Computed values

We ran rev-vdW-DF2 with spin-orbit coupling on a 5-layer stack of MoS2 in AbA BcB CbC BcB CbC stacking (sites lettered from the bottom, anions in capitals) (remark: not checked against measurements) and found that its conduction band minimum at 0.53 of the way along Γ–K relative to the top vacuum level is -4.616 eV, its layer-projected weight of the conduction band minimum (CBM) on layer 1 from the bottom is 12 %, its layer-projected weight of the conduction band minimum (CBM) on layer 2 from the bottom is 25 %, its layer-projected weight of the conduction band minimum (CBM) on layer 3 from the bottom is 29 %, its layer-projected weight of the conduction band minimum (CBM) on layer 4 from the bottom is 26 % and its layer-projected weight of the conduction band minimum (CBM) on layer 5 from the bottom is 8 %.